DFT results

With rev-vdW-DF2, we obtain for Rh(CH2CHCH2)(CO)2 adsorbed on Rh(211) with a precoverage of 7.5 NH nm⁻² (1.07 nm² of surface per periodic cell) (remark: the layer rearranges into a higher form than its reference, and a lower one may exist) a shortest bond from adsorbate Rh to surface Rh of 2.59 Å, a shortest bond from adsorbate C to surface Rh of 2.02 Å, a C-C bond length within the adsorbate of 1.47 Å, a longest Rh-C bond length within the adsorbate of 2.13 Å and a longest C-O bond length within the adsorbate of 1.19 Å.